Computed values

| crystal | space group | system | method | remark | result |
|---|---|---|---|---|---|
| 1T-PtSe2 | - | neutral antisite Se on the Pt sublattice (SePt), in the platinum-rich limit, using a cell of 27 atoms | SevenNet-0 (machine-learned potential) | doubtful: it includes the strain energy of another functional's geometry | defect formation enthalpy ΔH_f 2.5 eV |
| Hg4Te3Se | P-43m | Se-site As (AsSe), 1 in every 4 substituted | DFT-r2SCAN | - | substitutional energy 0.9 eV |